We ran ωB97M-V/SMD//B3LYP-D4 with no outer waters on aqueous [Au(NO3)(OH)(H2O)2]⁺ (square planar, singlet, ligand bound by 1 O; ligand, in any protonation state: nitrate) and found that its Wiberg bond index (WBI) for Au–O(ligand) is 0.45, its Au–OH Wiberg bond index is 0.62, its smallest Wiberg bond order among the Au–OH2 bonds is 0.27 and its max. WBI(Au–OH2) is 0.33.